DFT results

Within r2SCAN+rVV10, wurtzite Al0.75Sc0.25N co-doped with Ca (8.33% of cation sites) and Ti (8.33% of cation sites) (cell relaxed to zero stress, single Al28Sc12Ti4Ca4N48 SQS, all units switched together via the layered hexagonal phase) (remark: this method missed its lab check; real films switch at far lower fields) is found to have an Ec (intrinsic, max. path slope, forward) of 12.6 MV/cm and an ideal coercive field from the steepest point of the switching energy profile, backward of 10.5 MV/cm.

Within r2SCAN+rVV10, a vacuum-separated Hf0.5Zr0.5O2 (111) slab containing 2 cation planes and constructed from the nonpolar orthorhombic structure (space group Pbcn) (indexed with a = 4.9 Å, b = 5.7 Å, c = 5.2 Å, alternating Hf/Zr layers, no adsorbates) (remark: not checked against measurements; it may have no barrier to the lower form; only metastable) is found to have a γ_surf (mean of both faces) of 1.56 J/m^2, an energy relative to the most stable structure found for this film of 68 meV per cation and a magnitude of the vacuum-level offset between the two faces of 0.21 eV.

Within LAK on r2SCAN geometries, an O atom (neighbours In at 2.12 Å (which has 4 O), In at 2.21 Å (6 O), In at 2.26 Å (5 O), In at 2.27 Å (6 O); 2.71 Å from the defect) at an O vacancy holding one H (charge 0; as H on metal; the missing O was bonded to 3 In; nearest metals In at 2.0 Å, In at 2.1 Å, In at 2.1 Å, Ga at 3.5 Å and In at 3.8 Å) in a-InGaZnO (In:Ga:Zn = 3:1:1) (remark: a learned potential made the glass; it may ionize in a larger cell; this form is never the stable one in HSE06) is found to have an integrated s spin density within the atom's PAW sphere of 0.007 electrons and an atomic p spin population (PAW sphere) of 0.052 electrons.

An ordered monolayer of the sulfonic acid C4H10O3S (R-SO3H → RSO3* + ½ H2, R = butyl) on bare Ag(111) (4.63 molecules per nm², 1 per cell) was studied in r2SCAN+rVV10 on rev-vdW-DF2 geometries (remark: this kind of calculation missed its lab check; such changes were mostly too negative), where its work function difference (coated minus uncoated) equals -1.09 eV.

Within harmonic transition-state theory on rev-vdW-DF2, decomposition of adsorbed SiH3CH3 to adsorbed CH3 and adsorbed SiH3 on the Pt(111) surface (remark: this method missed its lab check on barriers; it probably has a faster way to split; only an estimate, as no saddle converged; a reactant or product has no intact minimum) is found to have a 300 °C reverse rate constant per site at unit coverages, log10(k/s⁻¹) of 2.7.

Within ωB97M-V/C-PCM//B3LYP-D4, the aqueous HF + HCl etch step that breaks the Si-Ge bond of the SiGe model cluster Si(GeH3)(OH)2-GeH3 (3 extra explicit H2O, [preassociated etchant] = 1 M, associative mechanism) (remark: this method missed its lab check; ωB97M-V's barriers for Ge and SiGe are far above those from measured etch rates) is found to have a common logarithm of the transition-state theory (TST) rate per bond per second with 1 molar pre-associated etchant at 25 °C of -2.2.

A nitrogen–carbon defect pair (N_i–C_Si) in diamond cubic silicon in Fd-3m (net magnetization 0 μB (q = +1), 1 μB (q = 0)) was studied in HSE06 hybrid DFT (remark: other motions may carry the capture; the carrier changes its orbital on the way; such barriers missed their lab check, and real ones can be far lower), where its Marcus barrier for conduction-band electron capture by the +1 charge state equals 0.30 eV.

Within PW6B95-D3(BJ)//ωB97X-D3(BJ), an intermediate of the gas-phase ligand exchange Nb(N(CH3)2)5 + BH3 → NbH(N(CH3)2)4 + BH2N(CH3)2 (S = 0, new bonds formed and old bonds not yet broken) (remark: not checked against measurements) is found to have a relative enthalpy at 298 K (vs. separated reactants) of -173.1 kJ/mol.

Within DFT (PBEsol), interstitial hafnium diffusion in cubic yttrium oxide in Ia-3 (path: the lowest for long-range travel, charge +2) (remark: not checked against measurements) is found to have a migration barrier Em of 2.02 eV, a ΔVm (> 0 if the migration barrier rises under compression) of 5.2 Å^3, a strain derivative of the migration barrier for biaxial strain in the (001) plane (tensile positive), minimum over orientations of -173 meV/%, a biaxial strain sensitivity of the activation energy for migration, (001) plane, tension positive, signed maximum over orientations of 59 meV/%, a lowest (signed) strain coefficient of the migration energy among orientations, under uniaxial tension along [110] of -153 meV/% and a maximum strain derivative of the migration barrier over orientations, uniaxial stress along [110] (tensile strain positive) of 97 meV/%.

The reaction Co* + 2 HCl(g) + PMe3(g) → Co vacancy holding 2 H + CoCl2(PMe3)(g) at a top Co atom (originally bonded to 5 O) on bare CoO(100) (1.42 nm² cell) was studied in RPBE//r2SCAN+rVV10 (remark: not checked against measurements; a structure isn't fully relaxed; another spin state is close in energy), where its overall ΔE per removed atom equals -1.82 eV.

A hydrogen–lanthanum defect pair (H_i–La_Hf) in monoclinic hafnium oxide in P2_1/c (C1 geometry, q = 0) was studied in PBEsol at r2SCAN's lattice, where its hydrogen–oxygen bond distance in the defect center equals 0.997 Å and its d(H···O) from the defect H to the closest acceptor it faces equals 1.825 Å.

Within r2SCAN+rVV10, the reaction Hf(OCH3)4* → Hf(OCH3)4(g) at the added Hf atom (originally bonded to 6 F) on HfF4(100) with one added HfF4 unit (1.52 nm² cell) (remark: not checked against measurements) is found to have a ΔE_des of the etch product of 3.39 eV.

Within transition-state theory on RPBE with r2SCAN+rVV10's prefactor, a single niobium atom on the (110) face of copper (remark: the same calculation in r2SCAN+rVV10 missed its lab check on barriers; the adatom is metastable, as it's lower once it enters or rearranges the surface; functionals disagree on its spin; the prefactor is assumed, and may be tenfold off; only a scale, as the barrier is under 3 kT) is found to have an exchange rate per path with a surface atom at 250 °C of 1.7e+11 s⁻¹ and an exchange rate per path with a surface atom at 400 °C of 3e+11 s⁻¹.

the Ti(CH3)4···Al(CH3)2Cl product complex formed by gas-phase ligand exchange between Ti(CH3)3Cl and Al(CH3)3 (total electron spin 0) was studied in ωB97X-D3(BJ), where its d(Ti–Cl) for the bond broken by the reaction equals 2.42 Å, its Mayer bond index of the Ti-Cl bond that the reaction cleaves equals 0.63, its d(Al–C) for the bond broken by the reaction equals 2.05 Å, its Mayer bond index of the Al-C bond that the reaction cleaves equals 0.71, its Ti–C distance (bond formed in the reaction) equals 2.41 Å and its MBO(Ti–C) for the bond formed during the reaction equals 0.45.

Al(CH3)2 adsorption on Al-terminated θ-phase CuAl2(001) bearing 2.2 preadsorbed 1,1,1,5,5,5-hexafluoroacetylacetonate ligands per nm² (1.83 nm² cell, hfac: hexafluoroacetylacetonate) was studied in rev-vdW-DF2 (remark: the layer rearranges into a lower form than its reference; the layer has a lower arrangement that the search missed; the search may have missed a lower arrangement of the layer), where its q_ads (Bader) equals 0.31 e, its work function change upon adsorption, ΔΦ equals -0.07 eV and its harmonic ν_max of the adsorbate equals 3047 cm⁻¹.

Interstitial lithium (Li_i) in trigonal yttrium oxyfluoride (dopant-favourable growth limit, μ_Li − μ_Li(elemental) = -0.17 eV) was studied in r2SCAN with HSE06 band edges (remark: a lower state may be missing; not checked against measurements), where its formation energy at the VBM for charge state +1 equals -3.65 eV and its formation energy ΔEf with the Fermi level at the center of the bandgap equals -0.33 eV.